When barium copper arsenide (BaCuAs) (No. 187) is calculated with r2SCAN+rVV10 and r2SCAN, the largest longitudinal e is 0.30 C/m², the largest longitudinal d is 3.4 pC/N, the largest shear d is 6.8 pC/N, the size of hydrostatic d is 0.0 pC/N, the largest longitudinal g is 19.9 mV m/N and the largest thickness coupling k2 is 0.4 %.
We ran r2SCAN on BiInO3 (R3c) and found that its largest longitudinal e is 4.17 C/m², its largest longitudinal d is 103 pC/N, its largest shear d is 195 pC/N, its size of hydrostatic d is 28.0 pC/N, its largest longitudinal g is 142 mV m/N and its largest thickness coupling k2 is 36.6 %.
We ran r2SCAN+rVV10 and r2SCAN on magnesium mercury cadmium selenide (MgHg<sub>2</sub>Cd<sub>2</sub>Se<sub>5</sub>) (No. 119) and found that its largest longitudinal e is 0.35 C/m², its largest longitudinal d is 8.2 pC/N, its largest shear d is 14.7 pC/N, its size of hydrostatic d is 0.0 pC/N, its largest longitudinal g is 65.5 mV m/N and its largest thickness coupling k2 is 1.2 %.
We ran r2SCAN+rVV10 and r2SCAN on As<sub>2</sub>CO<sub>5</sub> (No. 1) and found that its largest longitudinal e is 0.80 C/m², its largest longitudinal d is 28.6 pC/N, its largest shear d is 50.3 pC/N, its size of hydrostatic d is 20.7 pC/N, its largest longitudinal g is 448 mV m/N and its largest thickness coupling k2 is 24.3 %.
When Ruddlesden-Popper Ca<sub>3</sub>O<sub>7</sub>Ru<sub>2</sub> is calculated with PBEsol+U, the largest longitudinal e is 0.40 C/m², the largest longitudinal d is 3.9 pC/N, the largest shear d is 5.1 pC/N, the size of hydrostatic d is 0.1 pC/N, the largest longitudinal g is 21.5 mV m/N and the largest thickness coupling k2 is 0.4 %.
We ran r2SCAN on Ga<sub>2</sub>MgN<sub>4</sub>Si (No. 121) and found that its largest longitudinal e is 0.63 C/m², its largest longitudinal d is 2.0 pC/N, its largest shear d is 5.0 pC/N, its size of hydrostatic d is 0.0 pC/N, its largest longitudinal g is 24.3 mV m/N and its largest thickness coupling k2 is 1.2 %.
When Gd3ZnAlS7 (P63) is calculated with r2SCAN and HSE06, the largest longitudinal e is 1.02 C/m², the largest longitudinal d is 16.8 pC/N, the largest shear d is 16.7 pC/N, the size of hydrostatic d is 8.7 pC/N, the largest longitudinal g is 125 mV m/N and the largest thickness coupling k2 is 9.8 %.
We ran r2SCAN on barium strontium titanium nitride (BaSrTi<sub>2</sub>N<sub>4</sub>) (No. 99) and found that its largest longitudinal e is 1.05 C/m², its largest longitudinal d is 10.0 pC/N, its largest shear d is 11.9 pC/N, its size of hydrostatic d is 4.3 pC/N, its largest longitudinal g is 48.5 mV m/N and its largest thickness coupling k2 is 3.8 %.